Computed values

amorphous Te0.47Ge0.33Se0.2 | r²SCAN+rVV10 (remark: a learned potential made the glass) | mean Born charge (Ge): 2.13 e | mean Born charge (Se): -1.72 e | mean Born charge (Te): -0.78 e
amorphous Hf0.48Si0.35Al0.17O1.92 | r²SCAN+rVV10 (remark: a learned potential made the glass) | mean Born charge (Al): 2.94 e | mean Born charge (Hf): 4.67 e | mean Born charge (O): -2.05 e | mean Born charge (Si): 3.45 e
amorphous Zr44La22Al20Hf14 oxide | r²SCAN+rVV10 (remark: a learned potential made the glass) | mean Born charge (Al): 2.94 e | mean Born charge (Hf): 4.82 e | mean Born charge (La): 4.22 e | mean Born charge (O): -2.43 e | mean Born charge (Zr): 4.95 e
amorphous Al80Mg14Zr6 oxide | r²SCAN+rVV10 (remark: a learned potential made the glass) | mean Born charge (Al): 2.74 e | mean Born charge (Mg): 2.03 e | mean Born charge (O): -1.87 e | mean Born charge (Zr): 4.47 e
amorphous In0.57Ga0.33Zn0.1Ox | r²SCAN+rVV10 (remark: a learned potential made the glass) | mean Born charge (Ga): 2.94 e | mean Born charge (In): 3.23 e | mean Born charge (O): -2.09 e | mean Born charge (Zn): 2.15 e
amorphous Ge31Se52Te17 | r²SCAN+rVV10 (remark: a learned potential made the glass) | mean Born charge (Ge): 2.34 e | mean Born charge (Se): -1.32 e | mean Born charge (Te): -0.19 e
amorphous silicon aluminum oxynitride (Al/(Si+Al) = 0.27, N/(N+O) = 0.43) | r²SCAN+rVV10 (remark: a learned potential made the glass) | mean Born charge (Al): 2.79 e | mean Born charge (N): -2.22 e | mean Born charge (O): -1.88 e | mean Born charge (Si): 3.23 e
amorphous silicon oxynitride (N/(N+O) = 0.2) | r²SCAN+rVV10 (remark: a learned potential made the glass) | mean Born charge (N): -2.00 e | mean Born charge (O): -1.69 e | mean Born charge (Si): 3.19 e
amorphous Sn29Al25In24Ga22 oxide | r²SCAN+rVV10 (remark: a learned potential made the glass) | mean Born charge (Al): 2.90 e | mean Born charge (Ga): 3.03 e | mean Born charge (In): 3.30 e | mean Born charge (O): -2.03 e | mean Born charge (Sn): 3.99 e
amorphous Se0.62As0.38 | r²SCAN+rVV10 (remark: a learned potential made the glass) | mean Born charge (As): 1.78 e | mean Born charge (Se): -1.09 e
amorphous Sn0.44Al0.35In0.21O1.72 | r²SCAN+rVV10 (remark: a learned potential made the glass) | mean Born charge (Al): 2.89 e | mean Born charge (In): 3.28 e | mean Born charge (O): -2.01 e | mean Born charge (Sn): 3.97 e
amorphous In0.93Si0.07O1.53 | r²SCAN+rVV10 (remark: a learned potential made the glass) | mean Born charge (In): 3.25 e | mean Born charge (O): -2.12 e | mean Born charge (Si): 3.24 e
amorphous Ge50Si50 oxide | r²SCAN+rVV10 (remark: a learned potential made the glass) | mean Born charge (Ge): 3.23 e | mean Born charge (O): -1.62 e | mean Born charge (Si): 3.27 e
amorphous Sn0.57Ga0.33Zn0.1O1.73 | r²SCAN+rVV10 (remark: a learned potential made the glass) | mean Born charge (Ga): 3.07 e | mean Born charge (O): -2.06 e | mean Born charge (Sn): 4.12 e | mean Born charge (Zn): 2.21 e
amorphous Si0.83B0.17O1.92 | r²SCAN+rVV10 (remark: a learned potential made the glass; the cells have voids) | mean Born charge (B): 2.23 e | mean Born charge (O): -1.59 e | mean Born charge (Si): 3.21 e
amorphous silicon boron oxynitride (B/(Si+B) = 0.2, N/(N+O) = 0.53) | r²SCAN+rVV10 (remark: a learned potential made the glass; the cells have voids) | mean Born charge (B): 2.07 e | mean Born charge (N): -2.14 e | mean Born charge (O): -1.84 e | mean Born charge (Si): 3.22 e